Q: What does rev-vdW-DF2//r²SCAN+rVV10 give for the reaction O-ZrI3* + NH3 → O-ZrI2(NH2)* + HI (co-reactant's ligand exchange; following O-H* + ZrI4 → O-ZrI3* + HI; the grafted Zr is bonded to one O and one OH of the surface) on α-cristobalite SiO<sub>2</sub>(101) surface with 4.9 single silanol groups/nm² (1.63 nm² cell) (remark: not checked against measurements)?
A: The initial-state adsorption energy ΔE<sub>ads</sub> (negative if energetically favourable) is -1.10 eV, the ΔE from infinitely separated reactants to infinitely separated products is 0.90 eV, the ΔE from infinitely separated reactants to infinitely separated products for the best of the sites tested is 0.71 eV, the E(adsorbed products before desorption) − E(separated reactants) is 0.33 eV and the ΔE for desorption of the volatile product is 0.57 eV.

Q: What does RPBE//r²SCAN+rVV10 give for the reaction SnCl2(g) → SnCl2* (addition to dangling bonds; the Sn atom bridges the two sites) at the two atoms of one dimer (bare Ge and bare Ge) on Cl-terminated Ge(001)-(2×1) except at the reaction site (2.56 nm² cell) (remark: not checked against measurements; one of the step's bonds has already formed)?
A: The binding energy before reaction (negative if bound) is 0.85 eV.

Task: estimate the r²SCAN+rVV10 result for the ligand transfer F* + CCl4 → Cl* + CFCl3, which hands Cl to a top Al atom (originally bonded to 2 O and 2 F) on amorphous Al2O3 with 7.2 F per nm² (1.11 nm² cell) (remark: not checked against measurements; one patch of a glass that a learned potential made; the surface is metastable, as it has a lower form).
Answer: initial-state adsorption energy E<sub>ads</sub> (negative values indicate binding) -0.60 eV, ΔE<sub>r</sub> from isolated reactants to desorbed products -0.03 eV, energy of reaction from the isolated reactants to the adsorbed products, without desorption -0.48 eV and desorption energy of the gaseous reaction product 0.45 eV

Task: estimate the RPBE//r²SCAN+rVV10 result for the etch step (*N)3Si(OH) + H2O(g) → (*N)2Si(OH)2 + *NH (H2O breaking the Si-N back bond) on NH<sub>2</sub>/NH-terminated a-Si<sub>3</sub>N<sub>4</sub> (4.3 NH<sub>2</sub> nm⁻², 4.3 NH nm⁻²) (at the Si that starts bonded to O at 1.65, N at 1.74, N at 1.75 and N at 1.77 Å, whose 1.77 Å bond breaks, 1.16 nm² cell) (remark: not checked against measurements; one patch of a glass that a learned potential made; one site of one small amorphous model; the surface is metastable, as it has a lower form).
Answer: binding energy of the reactant to the surface (negative if bound) -0.13 eV and energy change on forming the product from the separated reactants at the most favourable site identified -0.08 eV

Task: estimate the RPBE//r²SCAN+rVV10 result for the reaction H2(g) + Cl* → H* + HCl(g) (exchange with a surface group; the molecule's H atom bonds to the surface group's Cl atom, and the rest of the molecule stays on the surface) at a surface In atom on otherwise bare InP(001)(2×4) mixed-dimer surface (a neighbouring P bears H, 2.77 nm² cell) (remark: not checked against measurements).
Answer: binding energy before reaction (negative if bound) 0.03 eV, reaction energy after desorption of the gaseous product, relative to the separated reactants 1.10 eV, energy of reaction from isolated reactants to adsorbed products, before any product desorbs 1.03 eV and energy cost of desorbing the gaseous product from the surface 0.07 eV

Task: estimate the ωB97M-V//r²SCAN+rVV10 with a CCSD(T) cluster correction result for the reaction H(g) + F* → HF(g) (abstraction by a radical) at a surface Si atom at a step's edge on 4H-SiC(000-1) with single-bilayer steps and hydrogen passivation everywhere but the reaction site (a neighbouring Si bears H, 2.62 nm² cell) (remark: not checked against measurements).
Answer: binding energy before reaction (negative if bound) 0.01 eV, reaction energy after desorption of the gaseous product, relative to the separated reactants 0.80 eV, energy of reaction from isolated reactants to adsorbed products, before any product desorbs 0.48 eV and energy cost of desorbing the gaseous product from the surface 0.32 eV

Task: estimate the HSE06-D3(BJ)//r²SCAN+rVV10 result for the reaction H2(g) + CH3* → H* + CH4(g) (exchange with a surface group; the molecule's H atom bonds to the surface group's C atom, and the rest of the molecule stays on the surface) at a surface Al atom on AlSb (110) surface, otherwise clean (a neighbouring Sb bears H, 1.61 nm² cell) (remark: not checked against measurements).
Answer: binding energy before reaction (negative if bound) -0.14 eV, reaction energy after desorption of the gaseous product, relative to the separated reactants 0.12 eV, E<sub>rxn</sub> at the most stable site found (separated products vs. separated reactants) -0.18 eV, energy of reaction from isolated reactants to adsorbed products, before any product desorbs -0.15 eV and energy cost of desorbing the gaseous product from the surface 0.27 eV

Q: What does rev-vdW-DF2//r²SCAN+rVV10 give for the reaction Si-H* + InMe2(dmp) → Si-InMe(dmp)* + CH4 (ligand exchange on a hydrogen-ended surface; dmp = 3-dimethylaminopropyl) on Si(100)-(2×1):H (one H per dimer atom) (1.18 nm² cell) (remark: not checked against measurements)?
A: The initial-state adsorption energy ΔE<sub>ads</sub> (negative if energetically favourable) is -0.54 eV, the ΔE from infinitely separated reactants to infinitely separated products is -1.42 eV, the ΔE from infinitely separated reactants to infinitely separated products for the best of the sites tested is -1.49 eV and the E(adsorbed products before desorption) − E(separated reactants) is -1.31 eV.

Q: What does r²SCAN+rVV10 give for the etch step *HfCl + HCl(g) → *HfCl-Cl + H (on 1 O), where Cl is shared with Hf (HCl splitting its H-Cl bond; once the site has reacted with 1 HCl) on bare monoclinic HfO2(-111) (1.31 nm² cell) (remark: not checked against measurements)?
A: The initial-state adsorption energy E<sub>ads</sub> (negative values indicate binding) is -0.80 eV.

Q: What does HSE06-D3(BJ)//r²SCAN+rVV10 give for the etch step *GaCl + HCl(g) → *GaCl-Cl + H (on 1 As), where Cl is shared with In (HCl splitting its H-Cl bond; once the site has reacted with 1 HCl) on bare (110)-oriented In<sub>0.5</sub>Ga<sub>0.5</sub>As substrate (1.46 nm² cell) (remark: not checked against measurements; the alloy is an ordered stand-in)?
A: The binding energy of the reactant to the surface (negative if bound) is -0.79 eV and the relative energy of the product (separated reactants = 0) is -0.38 eV.